Computed values

According to r2SCAN, the (0001) surface of alpha-quartz SiO2 in P3221 (7.3 Å film) has a CBM depth below vacuum of 4.45 eV. When SiO2 (amorphous) is measured, the electron affinity is 0.9 eV (298 K).

At the optB88-vdW level, the (11-20) surface of RbLaS2 in R-3m (8.5 Å film) shows an ionization energy of 4.41 eV.

At the HSE06 level, Mg2CdZnO4 in Pmm2 shows a calculated width of the largest electronic gap close to E_F of 2.870 eV and a calculated energy separation between the highest filled and lowest empty states of 2.870 eV.

According to PBEsol, the (10-10) surface of Pb3SeTe2 in P-3m1 (15.5 Å film) has an ionization energy of 4.55 eV.